First-principles data

Task: estimate the DFT-HSE06 result for rhombohedral intermetallic Na₄BaBi₂ in R3̄m (remark: without LO-TO splitting).
Answer: highest phonon wavenumber at q = 0 (without LO–TO splitting) 187 cm^-1

Q: What does PBEsol+D3(BJ) give for hexagonal YTeF in P6₃mc (with the lattice vectors of YSeF) (remark: without LO-TO splitting)?
A: The highest phonon wavenumber at q = 0 (without LO–TO splitting) is 319 cm^-1.